MgZn3Se2Te2 (P3m1)
functional: r2SCAN
crystal density: 4.928 g/cc
average nearest-neighbor distance: 2.544 Å
lattice constant a: 4.206 Å
lattice parameter c: 13.94 Å
average distance from the Mg site to its 4 nearest neighbors: 2.670 Å

MgZn5Y4Mn2 (I4mm)
functional: PBEsol
crystal density: 5.810 g/cc
average nearest-neighbor distance: 2.826 Å
lattice constant a: 4.743 Å
lattice parameter c: 20.75 Å
average distance between Mg and its 12 nearest neighbours: 3.046 Å
average distance between Zn and its 12 nearest neighbours: 3.043 Å

Ba5Sb4O15 (P-3m1)
functional: r2SCAN
crystal density: 6.787 g/cc
average nearest-neighbor distance: 2.108 Å
lattice constant a: 5.807 Å
lattice parameter c: 11.84 Å
Sb-site bond distance averaged over the first neighbor shell: 1.976 Å

In2AuAg (Fm-3m)
functional: r2SCAN
crystal density: 10.73 g/cc
average nearest-neighbor distance: 2.995 Å
lattice constant a: 6.916 Å
average distance from the In site to its 8 nearest neighbors: 2.995 Å

WNi3MgZn (I4/mmm)
functional: r2SCAN
crystal density: 9.842 g/cc
average nearest-neighbor distance: 2.571 Å
lattice constant a: 3.799 Å
lattice parameter c: 21.03 Å
average distance between Zn and its 12 nearest neighbours: 2.611 Å
average distance between Mg and its 12 nearest neighbours: 2.611 Å

ZnAgRhH6 (F-43m)
functional: r2SCAN
crystal density: 6.314 g/cc
average nearest-neighbor distance: 1.802 Å
lattice constant a: 6.671 Å
average distance from the Zn site to its 12 nearest neighbors: 2.359 Å

CoSn2 (Fm-3m), +1% biaxial strain in the (001) plane
functional: r2SCAN
crystal density: 8.393 g/cc
average nearest-neighbor distance: 2.671 Å
shortest Sn nearest-neighbour distance: 2.671 Å
d_max from Sn to its first coordination shell: 2.671 Å
strain component in the direction normal to (001): -0.699 %

Ag4Zn2Al (Cmmm)
functional: r2SCAN
crystal density: 8.254 g/cc
average nearest-neighbor distance: 2.700 Å

TlInS (Cmcm)
functional: r2SCAN
crystal density: 6.824 g/cc
average nearest-neighbor distance: 2.768 Å
lattice constant a: 3.963 Å
b-axis length: 13.91 Å
lattice parameter c: 6.203 Å
average distance from the Tl site to its 4 nearest neighbors: 3.123 Å

Hf3ZnAl2 (P4/mmm)
functional: r2SCAN
crystal density: 9.913 g/cc
average nearest-neighbor distance: 2.927 Å
lattice constant a: 2.999 Å
lattice parameter c: 12.20 Å
average distance from the Hf site to its 14 nearest neighbors: 3.116 Å

ZrRh2Ni (P4/mmm)
functional: r2SCAN
crystal density: 10.22 g/cc
average nearest-neighbor distance: 2.714 Å
lattice constant a: 3.928 Å
lattice parameter c: 3.745 Å
average distance from the Zr site to its 12 nearest neighbors: 2.735 Å

La3YS6 (P3m1)
functional: HSE06
crystal density: 4.483 g/cc
average nearest-neighbor distance: 2.830 Å
lattice constant a: 4.575 Å
lattice parameter c: 14.27 Å
S-site bond distance averaged over the first neighbor shell: 3.061 Å

Y2Fe4Si3Ge (Amm2)
functional: PBEsol
crystal density: 6.301 g/cc
average nearest-neighbor distance: 2.402 Å
lattice constant a: 5.556 Å
b-axis length: 5.555 Å
lattice parameter c: 9.531 Å
average distance between Ge and its 5 nearest neighbours: 2.357 Å

SnZr3 (I4/mmm)
functional: r2SCAN
crystal density: 7.215 g/cc
average nearest-neighbor distance: 3.075 Å
lattice constant a: 4.349 Å
lattice parameter c: 9.550 Å
average distance from the Sn site to its 12 nearest neighbors: 3.178 Å

ZrHf2O6 (Cm)
functional: r2SCAN
crystal density: 7.686 g/cc
average nearest-neighbor distance: 2.009 Å
lattice constant a: 10.52 Å
b-axis length: 3.790 Å
lattice parameter c: 6.767 Å
conventional unit cell angle β: 119.4 °

V2MoN3 (R32)
functional: r2SCAN
crystal density: 7.353 g/cc
average nearest-neighbor distance: 2.076 Å
lattice constant a: 4.818 Å
lattice parameter c: 8.083 Å
average distance from the V site to its 6 nearest neighbors: 2.092 Å

InScO3 (R3c)
functional: r2SCAN
crystal density: 5.601 g/cc
average nearest-neighbor distance: 2.084 Å
lattice constant a: 5.425 Å
lattice parameter c: 14.50 Å
average distance from the In site to its 6 nearest neighbors: 2.202 Å

Ti2WGe2Si4 (C222)
functional: r2SCAN
crystal density: 6.939 g/cc
average nearest-neighbor distance: 2.544 Å
lattice constant a: 4.758 Å
b-axis length: 8.261 Å
lattice parameter c: 6.541 Å
average distance from the Ti site to its 14 nearest neighbors: 2.837 Å

Ta2GeC (P63/mmc)
functional: r2SCAN
crystal density: 13.10 g/cc
average nearest-neighbor distance: 2.327 Å
lattice constant a: 3.253 Å
lattice parameter c: 12.35 Å
average distance from the Ta site to its 3 nearest neighbors: 2.203 Å

BaPtCu (P-6m2)
functional: r2SCAN
crystal density: 8.875 g/cc
average nearest-neighbor distance: 2.801 Å
lattice constant a: 4.353 Å
lattice parameter c: 4.516 Å
average distance from the Cu site to its 3 nearest neighbors: 2.513 Å

SnPtS4 (Imma)
functional: r2SCAN
crystal density: 5.495 g/cc
average nearest-neighbor distance: 2.426 Å
lattice constant a: 7.147 Å
b-axis length: 7.355 Å
lattice parameter c: 10.16 Å
average distance from the S site to its 3 nearest neighbors: 2.484 Å

WO2 (R3m)
functional: r2SCAN+D3(BJ)
crystal density: 10.49 g/cc
average nearest-neighbor distance: 2.033 Å
lattice constant a: 2.811 Å
lattice parameter c: 14.97 Å
average distance from the W site to its 6 nearest neighbors: 2.033 Å
measured: WO2 (MoO2 type, monoclinic, P21/c): density 10.82 g/cm³ (X-ray)

Ba2HfO4 (Pbam)
functional: HSE06
crystal density: 7.312 g/cc
average nearest-neighbor distance: 2.255 Å
lattice constant a: 6.404 Å
b-axis length: 10.72 Å
lattice parameter c: 3.423 Å
average distance from the Hf site to its 6 nearest neighbors: 2.145 Å

NbCo2Cu (Fm-3m), under biaxial strain of -1.5% in the (001) plane
functional: r2SCAN
crystal density: 9.380 g/cc
average nearest-neighbor distance: 2.509 Å
shortest Nb nearest-neighbour distance: 2.509 Å
d_max from Nb to its first coordination shell: 2.509 Å
strain component in the direction normal to (001): 2.747 %

BiSCl (P3m1)
functional: rev-vdW-DF2
crystal density: 5.464 g/cc
average nearest-neighbor distance: 2.800 Å
lattice constant a: 4.028 Å
lattice parameter c: 5.981 Å
average distance from the Bi site to its 6 nearest neighbors: 2.833 Å
measured: BiSCl (Pnma): density 6.04 g/cm³ (298 K, X-ray)

BaCaF2Br2 (P4mm)
functional: r2SCAN
crystal density: 4.622 g/cc
average nearest-neighbor distance: 2.733 Å
lattice constant a: 4.237 Å
lattice parameter c: 7.509 Å
average distance from the Ca site to its 4 nearest neighbors: 2.423 Å

BaSrIn4O8 (Pm)
functional: r2SCAN
crystal density: 6.311 g/cc
average nearest-neighbor distance: 2.223 Å
lattice constant a: 6.341 Å
b-axis length: 4.319 Å
lattice parameter c: 7.955 Å
conventional unit cell angle β: 101.3 °

VReS3Se (P3m1)
functional: r2SCAN+D3(BJ)
crystal density: 6.548 g/cc
average nearest-neighbor distance: 2.381 Å
lattice constant a: 3.196 Å
lattice parameter c: 11.82 Å
average distance from the V site to its 6 nearest neighbors: 2.345 Å

ZnAl2SeS3 (Cm)
functional: r2SCAN
crystal density: 3.263 g/cc
average nearest-neighbor distance: 2.300 Å
lattice constant a: 7.378 Å
b-axis length: 7.459 Å
lattice parameter c: 5.448 Å
conventional unit cell angle β: 91.05 °

LaZr2Ir2 (I4/mmm)
functional: r2SCAN
crystal density: 10.27 g/cc
average nearest-neighbor distance: 2.821 Å
lattice constant a: 4.566 Å
lattice parameter c: 10.96 Å
average distance from the Zr site to its 4 nearest neighbors: 2.694 Å

CrWCl5F (P1)
functional: PBEsol
remark: not the ground state
crystal density: 4.556 g/cc
average nearest-neighbor distance: 2.234 Å
lattice constant a: 5.803 Å
b-axis length: 5.809 Å
lattice parameter c: 6.215 Å
average distance between F and its 2 nearest neighbours: 2.030 Å

SrAg2InGe (Imm2)
functional: r2SCAN
crystal density: 6.978 g/cc
average nearest-neighbor distance: 2.796 Å
lattice constant a: 4.343 Å
b-axis length: 4.549 Å
lattice parameter c: 11.82 Å
average distance from the In site to its 4 nearest neighbors: 2.780 Å